Within DFT (r2SCAN), LiSiBO4 (100) in I-4, No. 82 is found to have a surface formation energy of 1.19 J m⁻².
Tl2MgB4O10 (100) in P2_1/c, No. 14 was studied in DFT (r2SCAN), where its surface formation energy equals 1.04 J m⁻².
WMoC (210) in P2_1/c, No. 14 was studied in DFT (r2SCAN), where its surface formation energy equals 2.97 J m⁻².
CuAu-ordered GaAlAs2 (112) in P-4m2, No. 115 was studied in DFT (r2SCAN), where its surface formation energy equals 0.79 J m⁻².
Within DFT (r2SCAN), AgBiCu15Ga8Al7Te32 (1-10) in P1, No. 1 is found to have a surface formation energy of 0.31 J m⁻².
Zr5In7Al5Sn3 (010) in F222, No. 22 was studied in DFT (LDA), where its surface formation energy equals 1.38 J m⁻².
Within r2SCAN+rVV10, Mg3Rh2Cu2CdSb4 (100) in Pm, No. 6 is found to have a surface formation energy of 0.78 J m⁻².
Within DFT (r2SCAN), AcSn3 (10-11) in P6_3/mmc, No. 194 is found to have a surface formation energy of 0.47 J m⁻².